rhombohedral Na4BaP2 [No. 166] | HSE06 | calculated E_gap: 1.6 eV
cubic PtSi2 [No. 225] | vdW-DF2 | enthalpy of formation: -0.1 eV/atom
hexagonal Ti2ZnAl3 [No. 194] | PET-OMAD-S (machine-learned potential) (remark: without LO-TO splitting) | highest optical phonon frequency at Γ: 529 1/cm
monoclinic Al3Tl2P3S3 [No. 6] | PBEsol | arithmetic mean of the Voigt and Reuss shear moduli: 19.56 GPa | Young's modulus E in the Hill approximation: 51.16 GPa | VRH Poisson's ratio: 0.308 | speed of sound (longitudinal, polycrystalline): 4.009 km s⁻¹ | polycrystalline transverse sound velocity: 2.113 km s⁻¹
rhombohedral Ba2RhPd [No. 160], +1.5% uniaxial strain parallel to [1-100] | r2SCAN | V/N: 38 Å³/atom
monoclinic Ca2WO5 [No. 5] | r2SCAN | enthalpy of formation: -2.9 eV/atom
trigonal CaInFeF6 [No. 156] | HSE06 | V/N: 15 Å³/atom
triclinic BeCu2GeTe3Se [No. 1] | PET-OMat-S (machine-learned potential) | V/N: 25 Å³/atom